GaScY2N (P4/mmm, no. 123) / SCAN+rVV10 / density of states within about 0.4 eV of the Fermi level 0.446 states/eV per atom
GaIn3P2As2 (R3m, no. 160), silicon atom occupying a phosphorus lattice site (site 4 of 4), 1 of 12 replaced / DFT-HSE06 / calculated widest gap near the Fermi level 0.459 eV / calculated gap between filled and empty levels 0.000 eV
NiRu4V3 (100) (I4/mmm, no. 139), d_slab = 4.2 Å / SevenNet-l3i5 (machine-learned potential) / surface energy 1.79 J/m2
MoTa3 (Fm-3m, no. 225), neutral tantalum-on-molybdenum antisite defect, calculated in a cell of 32 atoms / DFT-r2SCAN / density of states within about 0.4 eV of the Fermi level 1.086 states/eV per atom
Mg5HfAu6 (C2/m), (100) surface, 13.9 Å film / DFT-HSE06 / work function 4.11 eV
Al2Ga3As3Sb2 (010) (Cm, no. 8), d_slab = 6.2 Å / r²SCAN+rVV10 / surface energy 0.83 J/m2
In3Te (001) (Pnma, no. 62), d_slab = 6.5 Å / DFT-r2SCAN / work function 4.02 eV
ordered GaSe0.5S0.5 (R3m, no. 160), atomically thin sheet, 2-layer stack / rev-vdW-DF2 / hole mass (harmonic mean over directions) 2.897 m_e
InAg2Au (I4/mmm, no. 139), neutral silver vacancy, calculated in a cell of 36 atoms / r²SCAN+SOC / density of states within about 0.4 eV of the Fermi level 0.291 states/eV per atom
GaAuSc (P31m, no. 157), lithium atom occupying a gold lattice site (next to 6 Ga and 3 Sc), 1 of 9 replaced / PET-OMat-S (machine-learned potential) / substitution energy 0.75 eV
SnRuSc2 (110) (P4/mmm, no. 123), d_slab = 4.5 Å / DFT-HSE06 / density of states within about 0.2 eV of the Fermi level 0.568 states/eV per atom
Cu2Pt3Fe (010) (Cmmm, no. 65), d_slab = 17.5 Å / DFT-PBEsol / net magnetic moment 0.68 μB/atom
Sn2AlHf5 (C2/c, no. 15), tantalum atom occupying a hafnium lattice site (15-fold site), 1 of 20 replaced / DFT-HSE06 / density of states within about 0.4 eV of the Fermi level 0.580 states/eV per atom
SrZrGe2O7 (C2), N substituting for O (site 3 of 4), 1 in 21 / optB88-vdW / calculated gap between filled and empty levels 0.843 eV
InLa4Te3 (100) (I4/mmm, no. 139), d_slab = 12.8 Å / DFT-PBEsol / work function 3.22 eV
Cu5Pt6 (P1, no. 1), manganese atom occupying a copper lattice site (site 4 of 5), 1 of 15 replaced / DFT-HSE06 / density of states within about 0.4 eV of the Fermi level 0.430 states/eV per atom / spin polarisation near the Fermi level -1.45 % / net spin moment of the cell 5.293 μB / largest spin moment on one atom 4.353 μB
MnRb2Se2 (Ibam, no. 72), cobalt atom occupying a manganese lattice site, 1 of 6 replaced / r²SCAN+rVV10 (remark: not the ground state) / net spin moment of the cell 28 μB / largest spin moment on one atom 4.427 μB
Sn2Ir3Sc2 (R3m, no. 160), neutral scandium-on-tin antisite defect (7-fold site), relative to the pure elements, supercell of 28 atoms / DFT-r2SCAN / formation energy -0.73 eV
Al2PAs (C222), Si substituting for As (site 1 of 2), 1 in 12 / DFT-r2SCAN / substitution energy 2.70 eV
YInSe2 (R-3m) / DFT (LDA) / calculated band gap 0.68 eV
LaCaAsSe (11-20) (R3m, no. 160), d_slab = 12.8 Å / BEEF-vdW / electron affinity 3.28 eV
Ag3SbS2Se2 (C2, no. 5), phosphorus atom occupying a sulfur lattice site, 1 of 8 replaced / DFT-HSE06 / calculated widest gap near the Fermi level 0.322 eV / calculated gap between filled and empty levels 0.000 eV
ScMgNO (P4/mmm, no. 123), neutral nitrogen vacancy, relative to the pure elements, supercell of 32 atoms / DFT-r2SCAN / formation energy 4.77 eV
B2 ruthenium aluminide, indium atom occupying a ruthenium lattice site, 1 of 16 replaced / r²SCAN+rVV10 / density of states within about 0.4 eV of the Fermi level 0.621 states/eV per atom
Rh2TaMg (110) (P4/mmm, no. 123), d_slab = 10.7 Å / DFT-r2SCAN / density of states within about 0.2 eV of the Fermi level 0.611 states/eV per atom
Sc2Si3 (Fdd2), Ta substituting for Sc, 1 in 12 / DFT-r2SCAN / lattice constant a 8.987 Å / lattice constant b 13.64 Å / lattice constant c 5.307 Å / mean distance from the doped site to its 9 nearest neighbours 2.799 Å / change in volume per atom -1.481 %
In6Ir4Sr (001) (I-42m, no. 121), d_slab = 10.0 Å / optB88-vdW / work function 4.11 eV
InCu (100) (I4/m, no. 87), d_slab = 14.1 Å / DFT-r2SCAN / calculated band gap 0.00 eV
Nb3TaC2N2 (P-6m2, no. 187) / PET-OMat-S (machine-learned potential) / formation energy -0.80 eV/atom
Al3Ga4InSb8 (R3m, no. 160), lead atom occupying a gallium lattice site (site 4 of 4), 1 of 16 replaced / DFT-PBEsol / substitution energy 1.08 eV
VBaAsO6 (P312, no. 149), neutral lithium interstitial, relative to the pure elements, supercell of 27 atoms / DFT (LDA) (remark: doubtful: it includes the strain energy of another functional's geometry) / formation energy -2.55 eV
Ag5Zr (P4/mmm, no. 123) / AM05 / density of states within about 0.4 eV of the Fermi level 0.498 states/eV per atom